Simulation summary

fluorite PtAl2(110) under a thin melt-quenched TiN layer, 45×10¹⁴ atoms/cm² in the layer, 2-sample average, 148 Å² lateral cell; PBEsol+SOC + Boltzmann transport (remark: the same calculation in r2SCAN missed its lab check on pure metals; a learned potential made the layer; so thin a layer can crystallize, which makes the result depend on the cell); diffuseness 1 - p of electron scattering (share of drift momentum lost, 0 if specular) 0.878; added resistivity times thickness per surface of a thick film (averaged over current directions) 13.55 μΩ cm nm; added resistivity times thickness per surface of a thick film (current along [1-10]) 14.06 μΩ cm nm; added resistivity times thickness per surface of a thick film (current along [001]) 13.04 μΩ cm nm
fluorite PtAl2(110) with 16.2 O atoms per nm², deposited at random and annealed, 2 structures sampled and averaged, surface repeat unit of 148 Å²; PBEsol + Boltzmann transport (remark: the same calculation in r2SCAN missed its lab check on pure metals); diffuseness 1 - p of electron scattering (share of drift momentum lost, 0 if specular) 0.858; added resistivity times thickness per surface of a thick film (averaged over current directions) 12.44 μΩ cm nm; added resistivity times thickness per surface of a thick film (current along [1-10]) 11.91 μΩ cm nm; added resistivity times thickness per surface of a thick film (current along [001]) 12.97 μΩ cm nm